compound, space group, theory, result
Li3Mn2Sc3O8, P3m1, r2SCAN+U, ρ_calc 3.77 g/cm^3; energy relative to the most stable decomposition products 53 meV/atom
LaAgCdCl6, P-3, r2SCAN+rVV10, net magnetization 0.00 Bohr magnetons per atom
Zr2O9P2, "I4/m, no. 87", r²SCAN, net magnetization 0.00 Bohr magnetons per atom
RuLa2NaO6, "P21/c, no. 14", r²SCAN, largest altermagnetic band splitting 0.13 eV; average altermagnetic spin splitting 0.019 eV; energy of the lowest non-altermagnetic order relative to the lowest altermagnetic order 0.0 meV per magnetic atom